Cd$_{6}$MgSe$_{5}$Te$_{2}$ (space group R3m) / PET-OMat-S (machine-learned potential) / lowest zone-center optical phonon frequency (negative if imaginary): 18.54 cm-1
TlRbP (space group C2/m) / PET-MAD-S 1.6 (machine-learned potential) / lowest zone-center optical phonon frequency (negative if imaginary): 50.99 cm-1
Zn$_{6}$Cd$_{3}$BeS$_{10}$ (space group Pm) / PET-MAD-S 1.6+D3(BJ) (machine-learned potential) / lowest zone-center optical phonon frequency (negative if imaginary): 33.26 cm-1
ZnMgS$_{2}$ (space group P$\bar{4}$m2), ε$_{biax}$ = +0.75% in the (001) plane / HSE06 / lowest zone-center optical phonon frequency (negative if imaginary): 109.1 cm-1
PdMn$_{6}$Fe (space group Pmm2) / MACE-MPA-0 (machine-learned potential) / lowest zone-center optical phonon frequency (negative if imaginary): 72.57 cm-1
ZrBi$_{2}$BaO$_{6}$ (space group R3) / MACE-MPA-0+D3(BJ) (machine-learned potential) / lowest zone-center optical phonon frequency (negative if imaginary): 87.02 cm-1
B$_{13}$O$_{2}$ (space group R$\bar{3}$m) / MACE-MPA-0 (machine-learned potential) (remark: doubtful: it relaxed to a cell whose proportions differ from the given one's by over 8%) / lowest zone-center optical phonon frequency (negative if imaginary): -436.7 cm-1
LuSbO4 (space group I41/amd) / PBEsol / lowest zone-center optical phonon frequency (negative if imaginary): 45.06 cm-1 / average high-frequency dielectric constant: 4.320 / long-wavelength refractive index n$_{∞}$ averaged over polarisation directions: 2.079 / n$_{e}$ − n$_{o}$: 0.194
Ga$_{2}$Ti$_{6}$C (space group P4/mmm) / PET-OMat-S (machine-learned potential) / lowest zone-center optical phonon frequency (negative if imaginary): 132.3 cm-1
TaBi$_{2}$SbO$_{8}$ (space group P2/c) / SevenNet-l3i5+D3(BJ) (machine-learned potential) / lowest zone-center optical phonon frequency (negative if imaginary): 45.81 cm-1
La$_{2}$Si$_{2}$O$_{7}$ (space group P2$_{1}$) / r2SCAN+D3(BJ) / lowest zone-center optical phonon frequency (negative if imaginary): 36.32 cm-1 / average high-frequency dielectric constant: 3.997 / long-wavelength refractive index n$_{∞}$ averaged over polarisation directions: 1.999; vs experimental value: La2Si2O7 (phase not stated): refractive index 1.762 (at 589 nm, greatest principal value)
Ir3Fe3Pd (space group Cmcm) / MACE-MPA-0 (machine-learned potential) / lowest zone-center optical phonon frequency (negative if imaginary): 52.20 cm-1